Computed values

| compound | case | method | result |
|---|---|---|---|
| aqueous [CrO2Cl(OH)] | tetrahedral, singlet | B3LYP-D4/C-PCM with no outer waters | O–H bond length for the most positively charged H 0.980 Å; zero-point vibrational energy (ZPVE) 57.1 kJ/mol; coordination number of chromium 4 |
| [La(HO2)3(H2O)3] dissolved in water | roughly tricapped trigonal prismatic, singlet, ligand bound by 3 O and 3 OH, protonated at coordinated O ×3; ligand, in any protonation state: peroxide | B3LYP-D4/C-PCM with no outer waters | O–H bond length for the most positively charged H 0.970 Å; zero-point vibrational energy (ZPVE) 306.9 kJ/mol; coordination number of lanthanum 9 |
| [CeF4(OH)(H2O)]²⁻ in aqueous solution | octahedral, doublet | B3LYP-D4/C-PCM with no outer waters | O–H bond length for the most positively charged H 0.970 Å; zero-point vibrational energy (ZPVE) 97.7 kJ/mol; coordination number of cerium 6 |
| [MoO2(C3H5O3)(OH)(H2O)] dissolved in water | distorted octahedral, singlet, ligand bound by 1 alcohol O and 1 carboxyl O, protonated at carboxyl O; ligand, in any protonation state: L-lactate | B3LYP-D4/C-PCM with no outer waters | O–H bond length for the most positively charged H 0.978 Å; zero-point vibrational energy (ZPVE) 337.7 kJ/mol; coordination number of molybdenum 6 |